DFT-r2SCAN predicts that Sn-119 Moessbauer spectrometry of O5 Sn2 Zn1 [Cmcm, No. 63] has an isomer shift at Sn nuclei (CaSnO3 or SnO2 standard) of 0.14 mm/s, an electric quadrupole splitting at the tin nucleus of 0.34 mm/s, a main component Vzz of the EFG tensor at Sn of -4.10 ×10²¹ V/m² and a η of the EFG at Sn of 0.19.
DFT-r2SCAN predicts that the 119Sn Mössbauer spectrum of Mg2AuSn [P4/mmm] has an isomer shift at Sn nuclei (CaSnO3 or SnO2 standard) of 2.50 mm/s, an electric quadrupole splitting at the tin nucleus of 0.44 mm/s, a main component Vzz of the EFG tensor at Sn of -5.36 ×10²¹ V/m² and a η of the EFG at Sn of 0.00.
r2SCAN+rVV10 gives Sn-119 Moessbauer spectrometry of In2 K2 Se6 Sn1 [C2/m, No. 12] an isomer shift at Sn nuclei (CaSnO3 or SnO2 standard) of 1.32 mm/s, an electric quadrupole splitting at the tin nucleus of 0.24 mm/s, a main component Vzz of the EFG tensor at Sn of -2.91 ×10²¹ V/m² and a η of the EFG at Sn of 0.08.
r2SCAN+rVV10 gives Sn-119 Moessbauer spectrometry of F6 Sn2 V1 [C2/m, No. 12] an isomer shift at Sn nuclei (CaSnO3 or SnO2 standard) of 3.90 mm/s, an electric quadrupole splitting at the tin nucleus of 1.42 mm/s, a main component Vzz of the EFG tensor at Sn of -16.8 ×10²¹ V/m² and a η of the EFG at Sn of 0.34.